Calculated properties

formula, symmetry, system, theory, remark, result
orthorhombic YInO3, -, -, LDA, doubtful: it includes the strain energy of another functional's geometry, heat of formation -2.8 eV atom⁻¹
Ta2CuAs4, "P-4m2, no. 115", -, GGA-PBEsol, -, heat of formation -0.1 eV atom⁻¹
RbLiSO4, "F-43m, no. 216", -, MACE-MPA-0 (machine-learned potential), -, heat of formation -2.0 eV atom⁻¹
BaCoO2, "Cmcm, no. 63", -, HSE06, -, heat of formation -2.0 eV atom⁻¹
Pb2SnS2Se, "P3m1, no. 156", -, GGA-PBEsol, -, c44 50.98 GPa; Poisson's ratio (Voigt–Reuss–Hill average) 0.265; longitudinal wave speed cL in a polycrystal 3.744 km/s; isotropic aggregate VS 2.117 km/s; Debye temperature from elastic constants 237.1 K
Al4NPAs2, P-42m, "+2% biaxial strain in the (001) plane, other dimensions held", HSE06, -, lowest zone-centre optic mode frequency (negative when imaginary) 121.6 cm^-1
Ga2InNSb2, Imm2, -, r²SCAN, without LO-TO splitting, highest phonon wavenumber at q = 0 (without LO–TO splitting) 587 cm^-1
Mg6Ga2N, "Fm-3m, no. 225", -, HSE06, -, heat of formation -0.3 eV atom⁻¹
In2TeSe, P-6m2, -, HSE06+D3, -, a-axis length 4.178 angstrom; unit-cell parameter c 17.53 angstrom; theoretical density 5.466 g/cm3; mean NN distance 2.736 angstrom
YPd5Sb, P4/mmm, -, GGA-PBEsol, -, density of states N(E) averaged over approximately EF ± 0.2 eV 0.233 states/eV per atom; arithmetic mean of the Voigt and Reuss shear moduli 50.23 GPa; Young's modulus E in the Hill approximation 135.1 GPa; c11 192.8 GPa; c12 115.4 GPa; c13 123.6 GPa
ilmenite-type ZnGeO3, -, -, MACE-MPA-0 (machine-learned potential), -, volume 10 Å3/atom
W2Mo2S7Se, P3m1, -, r²SCAN+D3(BJ), without LO-TO splitting, highest phonon wavenumber at q = 0 (without LO–TO splitting) 472 cm^-1
MgScIrSn, "F-43m, no. 216", -, r²SCAN, without LO-TO splitting, highest phonon wavenumber at q = 0 (without LO–TO splitting) 303 cm^-1
LaPdAs, "Cmcm, no. 63", -, GGA-PBEsol, -, maximum zone-centre vibrational frequency of the computational cell 228.7 cm^-1
CuAg3O2, C2/m, -, r²SCAN, -, volume 15 Å3/atom
Rh3Zn2In, "P4/mmm, no. 123", -, LDA, doubtful: it includes the strain energy of another functional's geometry, heat of formation -0.4 eV atom⁻¹
ScIrGa5, "P4/mmm, no. 123", -, HSE06, without LO-TO splitting, highest phonon wavenumber at q = 0 (without LO–TO splitting) 259 cm^-1
Ag2Li2ZrO4, "C2/m, no. 12", -, r²SCAN, -, hole effective mass (harmonic mean over directions) 1.220 m₀; maximum zone-centre vibrational frequency of the computational cell 612.2 cm^-1
TiTaSb, "I4/mmm, no. 139", -, r²SCAN, -, density of states N(E) averaged over approximately EF ± 0.2 eV 0.574 states/eV per atom
MgScPtAu, "F-43m, no. 216", -, PET-MAD-S 1.6 (machine-learned potential), -, volume 18 Å3/atom
GaB2N2P, "I-4m2, no. 119", same cell size and shape as AlB2N2P, PBE0, -, computed energy gap 2.5 eV
NbW2Mo2C5, "P3m1, no. 156", -, GGA-PBEsol, -, bulk elastic modulus 365 GPa
CaIrRuGe2, "I-4m2, no. 119", same cell size and shape as CaCoRuGe2, PET-OMat-S (machine-learned potential), -, lowest zone-centre optic mode frequency (negative when imaginary) 119.8 cm^-1
MgCdZn2S4, "R3m, no. 160", "uniaxial ε_[11-20] = -3.6%, ε⊥ = 0", r²SCAN, without LO-TO splitting, highest phonon wavenumber at q = 0 (without LO–TO splitting) 402 cm^-1